Computed values

DFT-r2SCAN run on zinc-blende ZnS (F-43m), Zn-site Au, Au doping level: 3.7% finished: net spin magnetic moment per cell = 1 μB, largest on-site spin moment = 0.232 μB
DFT-PBEsol run on BaCuAs (I41md), (1 0 0) surface plane, d_slab = 8.8 Å finished: surface energy γ = 0.86 J/m2
DFT-PBEsol run on TiNb7 (I4/mmm) finished: single-crystal elastic constant C33 = 241.7 GPa, single-crystal elastic constant C44 = 14.59 GPa, Poisson's ratio from the Hill-averaged bulk and shear moduli = 0.427, polycrystalline longitudinal sound velocity = 4.987 km s⁻¹, S-wave velocity of the polycrystalline material = 1.785 km s⁻¹, Debye temperature from elastic constants = 233.1 K
DFT-PBEsol run on ZrTi4Fe5 (P4/mmm), (1 1 0) surface plane, d_slab = 6.3 Å finished: DOS within ~0.2 eV of E_F = 1.100 states/eV per atom, largest on-site spin moment = 1.177 μB
DFT-HSE06 run on FrLiMgTe2 (I-4m2), (1 0 0) surface plane, d_slab = 13.9 Å finished: nearest-neighbor distance averaged over all atoms = 2.961 angstrom, film thickness (nucleus to nucleus) = 12.54 angstrom, minimum nearest-neighbour distance = 2.601 angstrom
BLYP run on Fr2TaCl6 (Fm-3m), (111) surface, 18.0 Å film finished: DOS within ~0.2 eV of E_F = 1.377 states/eV per atom
DFT-r2SCAN run on PtCu6 (I4/mmm), (1 0 1) surface plane, d_slab = 8.0 Å finished: nearest-neighbor distance averaged over all atoms = 2.455 angstrom, film thickness (nucleus to nucleus) = 7.599 angstrom, minimum nearest-neighbour distance = 2.408 angstrom
DFT-r2SCAN run on TiTa2NbCo8 (Cm) finished: unit-cell parameter a = 8.255 angstrom, lattice constant b = 4.766 angstrom, lattice parameter c = 8.252 angstrom
r2SCAN+D3(BJ) run on M-type LuTaO4 (C2/c), Te substituting for Lu, 1 in 4 finished: net spin magnetic moment per cell = 1 μB, largest on-site spin moment = 0.207 μB
DFT-PBEsol run on SnGe2 (Imma), (1 1 0) surface plane, 9.9-Å-thick slab passivated with hydrogen finished: calculated bandgap energy = 0.98 eV
DFT-HSE06 run on NbAsO5 (P4/n) finished: calculated smallest direct gap = 5.345 eV
DFT-r2SCAN run on ZrCoPt2 (I4/mmm), (1 0 0) surface plane, d_slab = 3.9 Å finished: surface energy γ = 2.25 J/m2
DFT (LDA) run on RbAgH2Br4 (I222), (010) surface, 8.1 Å film finished: CBM depth below vacuum = 2.88 eV
DFT-HSE06 run on Hf5MnFe4 (P4/mmm), (110) surface, 4.4 Å film (remark: doubtful: it includes the strain energy of another functional's geometry) finished: surface energy γ = 1.59 J/m2
DFT-r2SCAN run on Fe-langasite Sr3Fe3Si2NbO14, Si-site Ge, site fraction 1/6 (remark: not the ground state) finished: unit-cell parameter a = 8.328 angstrom, lattice parameter c = 5.150 angstrom, ⟨d_NN⟩ (dopant site, 4-fold coordination) = 1.757 angstrom, change in cell volume per atom = 0.437 %
DFT-PBEsol run on NaAgF2 (R-3m), Na-site Hg, site fraction 1/7 finished: substitution energy E_sub = 4.48 eV
DFT (LDA) run on In5PAs4 (I4/mmm) (remark: doubtful: it includes the strain energy of another functional's geometry) finished: enthalpy of formation = -0.05 eV/atom
DFT-HSE06 run on SiGe (P21/m), Ge-site As (next to 1 Ge and 3 Si), As doping level: 12.5% finished: calculated maximum bandgap in the neighbourhood of the Fermi energy = 0.837 eV, calculated E_gap (HOMO-LUMO) = 0.000 eV [experiment: Si0.5Ge0.5 (alloy, amorphous): optical gap 1.45 eV (film, hydrogenated a-Si,Ge:H, about 50 at.% Ge, glow discharge, Tauc plot)]
DFT-r2SCAN run on Sc3As2S (Immm), (0 0 1) surface plane, d_slab = 11.3 Å finished: work function φ = 4.07 eV
DFT-PBEsol run on Sc3Ru2Cu (P4/mmm), (1 1 0) surface plane, d_slab = 4.5 Å finished: calculated bandgap energy = 0.00 eV
GAM run on Cu3Au-type PtNi3, Ni-site Pd, site fraction 1/24 finished: DOS within ~0.4 eV of E_F = 1.435 states/eV per atom, spin polarisation in the vicinity of the Fermi level = -72.69 %, net spin magnetic moment per cell = 20.97 μB, largest on-site spin moment = 0.810 μB
HSE12s run on Hf4C2AsTe (P-6m2), (11-20) surface, 5.1 Å film finished: work function φ = 3.83 eV
DFT-HSE06 run on SrPb2I2Br4 (Pm) (remark: doubtful: it includes the strain energy of another functional's geometry) finished: enthalpy of formation = -1.36 eV/atom
rSCAN run on Pb3SnS2Se2 (P4/mmm) (remark: doubtful: it includes the strain energy of another functional's geometry) finished: enthalpy of formation = -0.60 eV/atom